amorphous InGaZnO$_{4}$ cooled from the melt at 3 K/ps, Ga atom (with a share of the trapped electrons; neighbours O at 1.86, 1.89 and 1.92 Å; nearest metal Zn at 2.69 Å; 1.62 Å from the defect) at an O vacancy (charge 0; the missing O was bonded to 1 Ga and 3 Zn; nearest metals Ga at 1.6 Å, Zn at 1.8 Å, Zn at 1.8 Å, Zn at 3.1 Å and Ga at 3.4 Å)
functional: LAK on r²SCAN geometries
remark: such values missed their lab check; a learned potential made the glass; the sign means little, as η is near 1
⁷¹Ga QCC (C_Q): -16.3 MHz
asymmetry parameter η of the electric field gradient tensor: 0.85

amorphous form of Ga$_{2}$O$_{3}$, Ga atom (bonded to 4 O; 2.64 Å from the defect) at interstitial H (charge -1; as a hydroxyl; nearest metals Ga at 2.5 Å, Ga at 2.6 Å, Ga at 2.6 Å, Ga at 2.7 Å and Ga at 3.0 Å)
functional: r²SCAN
remark: such values missed their lab check; a learned potential made the glass; metals trap two of the electrons, and in HSE06 such forms are almost never as stable as charge +1
⁷¹Ga QCC (C_Q): -14.8 MHz
asymmetry parameter η of the electric field gradient tensor: 0.48

a-InGaZnO (In:Ga:Zn = 1:2:1), Ga atom (bonded to 5 O at 1.82 to 2.14 Å), defect-free, quenched sample 3
functional: r²SCAN
remark: such values missed their lab check; a learned potential made the glass
⁷¹Ga QCC (C_Q): -25.6 MHz
asymmetry parameter η of the electric field gradient tensor: 0.53

a-InGaZnO (In:Ga:Zn = 2:2:1), Ga atom (bonded to 4 O at 1.82 to 1.87 Å), defect-free, quenched sample 3
functional: LAK on r²SCAN geometries
remark: such values missed their lab check; a learned potential made the glass
⁷¹Ga QCC (C_Q): -12.4 MHz

amorphous In-Ga-Zn oxide (In:Ga:Zn = 1:1:2), Ga atom (bonded to 4 O; 2.72 Å from the defect) at interstitial H (charge +1; as a hydroxyl; nearest metals Ga at 2.3 Å, Zn at 2.4 Å, Ga at 2.7 Å, Zn at 2.9 Å and Ga at 3.6 Å)
functional: r²SCAN
remark: such values missed their lab check; a learned potential made the glass
⁷¹Ga QCC (C_Q): -16.4 MHz
asymmetry parameter η of the electric field gradient tensor: 0.52

amorphous In-Ga-Zn oxide (In:Ga:Zn = 1:1:4), Ga atom (bonded to 5 O; 3.82 Å from the defect) at an O vacancy holding one H (charge -1; as H on metal; the missing O was bonded to 1 Ga and 2 Zn; nearest metals Zn at 1.6 Å, Zn at 1.7 Å, Zn at 2.1 Å, Zn at 2.2 Å and Zn at 3.3 Å)
functional: r²SCAN
remark: such values missed their lab check; a learned potential made the glass; it may ionize in a larger cell; metals trap two of the electrons, and in HSE06 such forms are almost never as stable as charge +1; includes a lasting rearrangement of the glass
⁷¹Ga QCC (C_Q): 11.3 MHz
asymmetry parameter η of the electric field gradient tensor: 0.52

amorphous In-Ga oxide (In:Ga = 3:1), Ga atom (bonded to 4 O at 1.83 to 1.91 Å) (the lower in coupling of 2 such), defect-free, quenched sample 3
functional: r²SCAN with semicore states
remark: such values missed their lab check; a learned potential made the glass; the sign means little, as η is near 1
⁷¹Ga QCC (C_Q): -9.9 MHz

a-InGaZnO (In:Ga:Zn = 1:4:1), Ga atom (bonded to 5 O at 1.84 to 2.15 Å), defect-free, quenched sample 2
functional: HSE06 on r²SCAN geometries
remark: such values missed their lab check; a learned potential made the glass
⁷¹Ga QCC (C_Q): -20.5 MHz